low-cristobalite SiO2(101) (single-silanol coverage: 4.9 nm⁻²), band of the Al-O stretch of O bonded to two Al and C (mixed with the rock of CH3 bonded to C; skeletal bend at Al bonded to C and three O; one mode per cell) at the reacting site after the step O-SiMe3* + [AlMe2(OiPr)]2 → O-Al2Me3(OiPr)2* + SiMe4 (earlier: SiMe3(NMe2) binds at O-H and loses NMe2 as HNMe2), cell area 1.6 nm² by GGA-PBEsol (remark: the product may have lower forms) => mean bond distance of the stretching bonds 1.867 Å